First-principles data

[isotropic Eliashberg theory in PBEsol] tetragonal Pt5PbGe (platinum lead germanide) (P4/mmm): isotropic Eliashberg T_c = 0.0 K
[isotropic Eliashberg theory in PBEsol] cubic Li-Mg-Pt-Al compound LiMgPtAl (F-43m): isotropic Eliashberg T_c = 0.0 K
[isotropic Eliashberg theory in PBEsol] cubic BaIrSi (barium iridium silicide) (P213): isotropic Eliashberg T_c = 6.6 K
[isotropic Eliashberg theory in PBEsol] orthorhombic LiN (lithium nitride) (Pmmm): isotropic Eliashberg T_c = 0.0 K
[isotropic Eliashberg theory in PBEsol] trigonal Pd2AgH2 (palladium silver hydride) (P-3m1): isotropic Eliashberg T_c = 0.3 K
[isotropic Eliashberg theory in PBEsol] Ba2Bi2Sb (Imm2): isotropic Eliashberg T_c = 4.8 K
[isotropic Eliashberg theory in PBEsol] CaBeSi (P-6m2): isotropic Eliashberg T_c = 0.3 K
[isotropic Eliashberg theory in r2SCAN] orthorhombic ScMo3B4 (scandium molybdenum boride) (Pmm2): isotropic Eliashberg T_c = 0.0 K
[isotropic Eliashberg theory in PBEsol] orthorhombic WAlB (tungsten aluminum boride) (Cmcm): isotropic Eliashberg T_c = 0.0 K
[isotropic Eliashberg theory in PBEsol] cubic Na-Pt-Ga compound NaPtGa2 (Fm-3m): isotropic Eliashberg T_c = 0.6 K
[isotropic Eliashberg theory in PBEsol] Ag2Hg (Immm): isotropic Eliashberg T_c = 0.0 K
[isotropic Eliashberg theory in PBEsol] hexagonal Sc3TcAl3Ge2 (scandium technetium aluminum germanide) (P-62m): isotropic Eliashberg T_c = 0.0 K